Calculated properties

Pt(111) on top of Si2CN4(100) by r2SCAN+rVV10 with HSE06 band edges (remark: this method failed a lab check: a barrier's change between two metals on one substrate) => electron barrier 3.68 eV, hole barrier 2.08 eV
amorphous Hf0.8Sm0.2O1.9 on top of GaN by dielectric-dependent PBE0 (remark: a learned potential made the glass; 4f levels left out) => calculated insulator gap 6.191 eV